Calculated properties

compound; system; method; result
cubic rocksalt (B1) GaN with calcium and niobium substituting 25% and 12.5% of the cations, respectively; zero pressure, one Ga₃₀Ca₁₂Nb₆N₄₈ SQS; r2SCAN+rVV10; "mean qB(Ga) 1.61 e; mean qB(Nb) 2.43 e; mean qB(Ca) 1.46 e; mean qB(N) -1.68 e"
sphalerite-type GaN with Sr and Ti occupying 4.17% and 4.17% of the cation sublattice, respectively; zero pressure, one Ga₄₄Sr₂Ti₂N₄₈ SQS; r2SCAN+rVV10; "mean qB(Ga) 1.64 e; mean qB(Ti) 2.03 e; mean qB(Sr) 1.41 e; mean qB(N) -1.65 e"